Calculations on an atomically thin sheet of Sb2SSeTe (+4.5% in-plane biaxial strain) with GGA-PBE yield a lowest optical phonon at the zone centre (negative if imaginary) of -29.62 cm⁻¹.

Calculations on ScB5N6 (Amm2, orthorhombic) (fixed AlB5N6 cell) with PBE+D3(BJ) yield a theoretical smallest direct gap of 1.021 eV.

Calculations on HfTiO4 (C2/m) with rev-vdW-DF2 yield an electron effective mass of 0.83 electron masses.

Calculations on MgCo5O6 (Cm, monoclinic) with rigid-ion Morse (force field) yield a lowest optical phonon at the zone centre (negative if imaginary) of 78.58 cm⁻¹.